An O atom (bonded to 1 In, 2 Ga and 1 Zn; 3.98 Å from the defect) at an O vacancy (charge +2; the missing O was bonded to 4 In; nearest metals In at 2.0 Å, In at 2.3 Å, In at 2.3 Å, In at 2.4 Å and Ga at 3.8 Å) in amorphous InGaZnO_x (In/Ga/Zn molar ratio 2/3/1) was studied in r²SCAN (remark: such values missed their lab check; a learned potential made the glass; includes a lasting rearrangement of the glass), where its ¹⁷O C_Q equals 3.24 MHz and its quadrupole asymmetry parameter η equals 0.64.
An O atom (bonded to 2 Ga and 1 Zn at 1.80 to 1.95 Å) in amorphous Ga-Zn oxide (Ga:Zn = 1:1) (defect-free, quenched sample 3) was studied in HSE06 on r2SCAN geometries (remark: such values missed their lab check; a learned potential made the glass), where its ¹⁷O C_Q equals 5.40 MHz.
An O atom (bonded to 3 Ga; 2.75 Å from the defect) at an O vacancy (charge +2; the missing O was bonded to 3 Ga; nearest metals Ga at 2.1 Å, Ga at 2.5 Å, Ga at 2.8 Å, Ga at 3.1 Å and Ga at 3.2 Å) in amorphous ternary oxide containing indium and gallium in a mole ratio of 1 to 5 was studied in LAK on r2SCAN geometries (remark: such values missed their lab check; a learned potential made the glass), where its ¹⁷O C_Q equals 5.32 MHz.
An O atom (bonded to 1 In and 3 Zn; 2.74 Å from the defect) at an O vacancy holding one H (charge -1; as H on metal; the missing O was bonded to 1 In and 3 Zn; nearest metals In at 1.7 Å, Zn at 1.9 Å, Zn at 2.0 Å, Zn at 2.2 Å and Zn at 3.1 Å) in amorphous ternary oxide containing indium and zinc in a mole ratio of 1 to 3 was studied in HSE06 on r2SCAN geometries (remark: such values missed their lab check; a learned potential made the glass; it may ionize in a larger cell; metals trap two of the electrons, and in HSE06 such forms are almost never as stable as charge +1), where its ¹⁷O C_Q equals -4.21 MHz.
Within HSE06 on r2SCAN geometries, an O atom (bonded to 3 In and 1 Ga at 1.90 to 2.36 Å) in amorphous InGaZnO_x (In/Ga/Zn molar ratio 3/2/1) (undefected host, quenched structure no. 4) (remark: such values missed their lab check; a learned potential made the glass) is found to have a ¹⁷O C_Q of -2.10 MHz.
An O atom (bonded to 1 In and 3 Zn; 3.41 Å from the defect) at interstitial H (charge -1; as H on metal; nearest metals Zn at 1.6 Å, Zn at 1.7 Å, In at 2.8 Å, Zn at 2.8 Å and Zn at 3.3 Å) in amorphous ternary oxide containing indium and zinc in a mole ratio of 1 to 2 was studied in LAK on r2SCAN geometries (remark: such values missed their lab check; a learned potential made the glass; usually not the lowest form at this charge), where its ¹⁷O C_Q equals 1.01 MHz.
Within HSE06 on r2SCAN geometries, an O atom (bonded to 1 In and 3 Zn; 3.55 Å from the defect) at an O vacancy with one H 2.2 Å away (charge -1; as H on metal; the missing O was bonded to 3 In and 1 Ga; the metals nearest to the vacant site are Ga at 1.6 Å, In at 2.2 Å, In at 2.5 Å, In at 2.5 Å and Ga at 3.4 Å) in amorphous In-Ga-Zn oxide (In:Ga:Zn = 2:1:2) (remark: such values missed their lab check; a learned potential made the glass; it may ionize in a larger cell; metals trap two of the electrons, and in HSE06 such forms are almost never as stable as charge +1; the sign means little, as η is near 1) is found to have a ¹⁷O C_Q of -2.60 MHz.
An O atom (bonded to 3 In and 1 Ga; 3.14 Å from the defect) at an O vacancy (charge +2; the missing O was bonded to 2 In and 2 Ga; nearest metals Ga at 2.0 Å, Ga at 2.1 Å, In at 2.6 Å, In at 2.7 Å and In at 3.6 Å) in amorphous ternary oxide containing indium and gallium in a mole ratio of 3 to 1 was studied in LAK on r2SCAN geometries (remark: such values missed their lab check; a learned potential made the glass; the sign means little, as η is near 1), where its ¹⁷O C_Q equals -1.29 MHz.
An O atom (bonded to 3 Ga; 2.90 Å from the defect) at an O vacancy (charge 0; the missing O was bonded to 3 Ga; nearest metals Ga at 1.4 Å, Ga at 1.7 Å, Ga at 2.3 Å, Ga at 3.0 Å and Ga at 3.6 Å) in amorphous-phase Ga₂O₃ was studied in r²SCAN (remark: such values missed their lab check; a learned potential made the glass), where its ¹⁷O C_Q equals 5.35 MHz and its quadrupole asymmetry parameter η equals 0.34.
Within LAK on r2SCAN geometries, an O atom (bonded to 2 In and 2 Zn; 3.03 Å from the defect) at an O vacancy (charge 0; the missing O was bonded to 2 In and 2 Zn; nearest metals Zn at 1.6 Å, In at 1.9 Å, In at 2.4 Å, Zn at 2.6 Å and Ga at 3.3 Å) in amorphous InGaZnO_x (In/Ga/Zn molar ratio 1/1/2) (remark: such values missed their lab check; a learned potential made the glass) is found to have a ¹⁷O C_Q of 2.58 MHz.
Within LAK on r2SCAN geometries, an O atom (bonded to 1 Ga and 2 Zn; 2.91 Å from the defect) at an O vacancy holding two H (charge 0; as two H on metals; the missing O was bonded to 1 Ga and 3 Zn; nearest metals Ga at 1.6 Å, Zn at 2.1 Å, Zn at 2.2 Å, Zn at 3.0 Å and Zn at 3.5 Å) in amorphous ternary oxide containing gallium and zinc in a mole ratio of 1 to 5 (remark: such values missed their lab check; a learned potential made the glass; includes a lasting rearrangement of the glass) is found to have a ¹⁷O C_Q of 4.87 MHz.
Within HSE06 on r2SCAN geometries, an O atom (bonded to 3 In and 1 Zn; 2.66 Å from the defect) at an O vacancy holding one H (charge +1; as H on metal; the missing O was bonded to 3 In; nearest metals In at 2.1 Å, In at 2.2 Å, In at 2.5 Å, Zn at 3.1 Å and Zn at 3.1 Å) in amorphous In-Zn oxide (In:Zn = 2:1) (remark: such values missed their lab check; a learned potential made the glass) is found to have a ¹⁷O C_Q of 1.30 MHz.
An O atom (bonded to 1 In, 1 Ga and 2 Zn; 3.72 Å from the defect) at interstitial H (charge +1; as a hydroxyl; nearest metals Ga at 2.4 Å, Zn at 2.5 Å, In at 2.6 Å, In at 3.1 Å and Zn at 3.1 Å) in amorphous InGaZnO4 (cooled at 3 K/ps) was studied in r²SCAN (remark: such values missed their lab check; a learned potential made the glass), where its ¹⁷O C_Q equals -2.01 MHz and its quadrupole asymmetry parameter η equals 0.81.
Within r²SCAN, an O atom (bonded to 1 In and 2 Ga at 1.80 to 2.35 Å) in amorphous InGaZnO_x (In/Ga/Zn molar ratio 1/2/1) (undefected host, quenched structure no. 5) (remark: such values missed their lab check; a learned potential made the glass) is found to have a ¹⁷O C_Q of 5.78 MHz and a quadrupole asymmetry parameter η of 0.37.
An O atom (bonded to 2 In and 1 Ga; 2.62 Å from the defect) at an O vacancy holding one H (charge +1; as H on metal; the missing O was bonded to 1 In and 2 Ga; nearest metals Ga at 1.9 Å, In at 2.3 Å, Ga at 2.5 Å, Ga at 2.8 Å and Ga at 3.5 Å) in amorphous ternary oxide containing indium and gallium in a mole ratio of 1 to 2 was studied in LAK on r2SCAN geometries (remark: such values missed their lab check; a learned potential made the glass), where its ¹⁷O C_Q equals 4.29 MHz.
Within LAK on r2SCAN geometries, an O atom (bonded to 2 Ga and 1 Zn; 3.22 Å from the defect) at interstitial H (charge +1; as a hydroxyl; nearest metals Ga at 2.3 Å, Zn at 2.5 Å, Zn at 2.5 Å, Ga at 2.9 Å and Ga at 3.1 Å) in amorphous ternary oxide containing gallium and zinc in a mole ratio of 2 to 1 (remark: such values missed their lab check; a learned potential made the glass) is found to have a ¹⁷O C_Q of 5.29 MHz.
Within LAK on r2SCAN geometries, an O atom (bonded to 2 In and 2 Zn; 3.65 Å from the defect) at interstitial H (charge +1; as a hydroxyl; nearest metals In at 2.4 Å, In at 2.4 Å, Ga at 2.4 Å, Zn at 2.6 Å and Zn at 3.2 Å) in amorphous InGaZnO_x (In/Ga/Zn molar ratio 3/1/2) (remark: such values missed their lab check; a learned potential made the glass; the sign means little, as η is near 1) is found to have a ¹⁷O C_Q of -0.81 MHz.
An O atom (bonded to 2 In and 2 Zn at 1.95 to 2.27 Å) in amorphous InGaZnO_x (In/Ga/Zn molar ratio 1/3/6) (undefected host, quenched structure no. 6) was studied in r²SCAN (remark: such values missed their lab check; a learned potential made the glass), where its ¹⁷O C_Q equals -2.51 MHz and its quadrupole asymmetry parameter η equals 0.35.
Within HSE06 on r2SCAN geometries, an O atom (bonded to 4 In at 2.16 to 2.39 Å) in amorphous In-Zn oxide (In:Zn = 5:1) (defect-free, quenched sample 4) (remark: such values missed their lab check; a learned potential made the glass) is found to have a ¹⁷O C_Q of 2.96 MHz.
An O atom (bonded to 4 Zn; 3.22 Å from the defect) at interstitial H (charge +1; as a hydroxyl; nearest metals In at 2.5 Å, Zn at 2.5 Å, Zn at 2.6 Å, Zn at 2.8 Å and Zn at 2.8 Å) in amorphous ternary oxide containing indium and zinc in a mole ratio of 1 to 5 was studied in LAK on r2SCAN geometries (remark: such values missed their lab check; a learned potential made the glass; includes a lasting rearrangement of the glass), where its ¹⁷O C_Q equals -0.98 MHz.
Within LAK on r2SCAN geometries, an O atom (bonded to 2 Ga and 1 Zn; 2.42 Å from the defect) at an O vacancy (charge +2; the missing O was bonded to 2 Ga and 1 Zn; nearest metals Ga at 2.1 Å, Ga at 2.4 Å, Ga at 2.8 Å, Ga at 3.0 Å and Zn at 3.2 Å) in amorphous InGaZnO_x (In/Ga/Zn molar ratio 1/4/1) (remark: such values missed their lab check; a learned potential made the glass) is found to have a ¹⁷O C_Q of 4.83 MHz.
An O atom (bonded to 3 In and 1 Ga; 2.69 Å from the defect) at an O vacancy with one H 2.3 Å away (charge -1; as H on metal; the missing O was bonded to 1 In and 2 Ga; the metals nearest to the vacant site are Ga at 1.7 Å, In at 1.7 Å, Ga at 2.2 Å, Zn at 3.2 Å and In at 3.2 Å) in amorphous InGaZnO_x (In/Ga/Zn molar ratio 2/1/1) was studied in r²SCAN (remark: such values missed their lab check; a learned potential made the glass; it may ionize in a larger cell; metals trap two of the electrons, and in HSE06 such forms are almost never as stable as charge +1), where its ¹⁷O C_Q equals 3.44 MHz and its quadrupole asymmetry parameter η equals 0.77.
An O atom (bonded to 1 In and 3 Zn; 2.87 Å from the defect) at interstitial H (charge -1; as a hydroxyl; nearest metals Zn at 2.5 Å, Zn at 2.7 Å, Zn at 2.8 Å, Zn at 2.8 Å and Ga at 3.0 Å) in amorphous InGaZnO_x (In/Ga/Zn molar ratio 1/1/4) was studied in LAK on r2SCAN geometries (remark: such values missed their lab check; a learned potential made the glass; metals trap two of the electrons, and in HSE06 such forms are almost never as stable as charge +1), where its ¹⁷O C_Q equals -1.85 MHz.
Within r²SCAN, an O atom (bonded to 1 Ga and 2 Zn; 3.90 Å from the defect) at interstitial H (charge +1; as a hydroxyl; nearest metals Ga at 2.3 Å, Ga at 2.5 Å, Zn at 2.6 Å, Ga at 2.6 Å and Zn at 3.1 Å) in amorphous ternary oxide containing gallium and zinc in a mole ratio of 5 to 1 (remark: such values missed their lab check; a learned potential made the glass) is found to have a ¹⁷O C_Q of 4.77 MHz and a quadrupole asymmetry parameter η of 0.57.
An O atom (bonded to 2 Ga and 2 Zn at 1.92 to 2.04 Å) in amorphous ternary oxide containing gallium and zinc in a mole ratio of 1 to 2 (undefected host, quenched structure no. 6) was studied in HSE06 on r2SCAN geometries (remark: such values missed their lab check; a learned potential made the glass), where its ¹⁷O C_Q equals 1.66 MHz.
Within r²SCAN, an O atom (bonded to 2 In and 1 Ga; to 3 In and 1 Ga without the defect; 3.05 Å from the defect) at an O vacancy holding one H (charge +1; as H on metal; the missing O was bonded to 1 In and 2 Ga; nearest metals Ga at 1.9 Å, Ga at 2.2 Å, In at 2.8 Å, In at 3.4 Å and In at 3.5 Å) in amorphous InGaZnO_x (In/Ga/Zn molar ratio 3/1/1) (remark: such values missed their lab check; a learned potential made the glass) is found to have a ¹⁷O C_Q of 3.75 MHz and a quadrupole asymmetry parameter η of 0.53.
An O atom (bonded to 1 In and 2 Ga; 2.60 Å from the defect) at interstitial H (charge +1; as a hydroxyl; nearest metals Ga at 2.2 Å, Ga at 2.5 Å, In at 2.7 Å, In at 2.8 Å and Ga at 2.8 Å) in amorphous ternary oxide containing indium and gallium in a mole ratio of 2 to 1 was studied in LAK on r2SCAN geometries (remark: such values missed their lab check; a learned potential made the glass), where its ¹⁷O C_Q equals -4.09 MHz.
Within r²SCAN, an O atom (bonded to 1 In and 2 Ga; 3.02 Å from the defect) at an O vacancy (charge 0; the missing O was bonded to 2 In and 2 Zn; nearest metals Zn at 1.4 Å, In at 1.8 Å, Zn at 2.3 Å, In at 3.1 Å and Zn at 3.2 Å) in amorphous InGaZnO_x (In/Ga/Zn molar ratio 1/3/2) (remark: such values missed their lab check; a learned potential made the glass) is found to have a ¹⁷O C_Q of 5.87 MHz and a quadrupole asymmetry parameter η of 0.10.
An O atom (bonded to 1 In and 2 Ga; 3.02 Å from the defect) at an O vacancy with one H 3.2 Å away (charge -1; as H on metal; the missing O was bonded to 1 In and 2 Ga; the metals nearest to the vacant site are In at 1.7 Å, Ga at 1.7 Å, Ga at 2.2 Å, Ga at 2.6 Å and Ga at 3.5 Å) in amorphous ternary oxide containing indium and gallium in a mole ratio of 1 to 1 was studied in r²SCAN (remark: such values missed their lab check; a learned potential made the glass; metals trap two of the electrons, and in HSE06 such forms are almost never as stable as charge +1; includes a lasting rearrangement of the glass), where its ¹⁷O C_Q equals 5.11 MHz and its quadrupole asymmetry parameter η equals 0.44.
Within LAK on r2SCAN geometries, an O atom (bonded to 2 In and 2 Zn; to 1 In and 2 Zn without the defect; 2.81 Å from the defect) at interstitial H (charge -1; as H on metal; nearest metals Zn at 1.5 Å, Zn at 1.8 Å, Zn at 1.9 Å, Zn at 2.9 Å and Zn at 3.4 Å) in amorphous In-Ga-Zn oxide (In:Ga:Zn = 2:1:3) (remark: such values missed their lab check; a learned potential made the glass; usually not the lowest form at this charge; includes a lasting rearrangement of the glass) is found to have a ¹⁷O C_Q of 1.47 MHz.
Within HSE06 on r2SCAN geometries, an O atom (bonded to 3 In and 1 Zn; 2.90 Å from the defect) at an O vacancy holding two H (charge +2; as one H on metal and a hydroxyl; the missing O was bonded to 3 In; nearest metals In at 2.1 Å, In at 2.1 Å, In at 2.2 Å, In at 3.0 Å and In at 3.5 Å) in amorphous InGaZnO_x (In/Ga/Zn molar ratio 4/1/1) (remark: such values missed their lab check; a learned potential made the glass; the structure isn't a minimum in HSE06) is found to have a ¹⁷O C_Q of -3.59 MHz.